DFT results

[r²SCAN] InGaZnO4 (amorphous), Ga atom (bonded to 4 O and 1 H; to 4 O without the defect; 1.68 Å from the defect) at interstitial H (charge -1; as H on metal; nearest metals Zn at 1.6 Å, Ga at 1.7 Å, Zn at 3.0 Å, Zn at 3.2 Å and Ga at 3.3 Å) (remark: such values missed their lab check; a learned potential made the glass; usually not the lowest form at this charge): nuclear quadrupole coupling constant C_Q of ⁷¹Ga = 14.3 MHz, quadrupolar asymmetry = 0.55